Calculated properties

crystal	system	theory	remark	initial-state O 1s binding-energy shift (relative to its element's mean in the defect-free film) [eV]	initial-state O 1s binding-energy shift (relative to the same atom without the defect) [eV]
a-InGaZnO4 at a low density of 4.75 g/cm³	O atom (bonded to 2 Ga and 1 Zn; 2.78 Å from the defect) at interstitial H (charge -1; as H on metal; nearest metals Ga at 1.6 Å, Zn at 2.1 Å, Ga at 3.2 Å, Zn at 3.4 Å and In at 3.7 Å)	r2SCAN meta-GGA	not checked against measurements; a learned potential made the glass; usually not the lowest form at this charge; without the cell's charged background, about 0.2 eV higher per unit of positive charge; with the core hole its sign may differ	-0.40	-0.13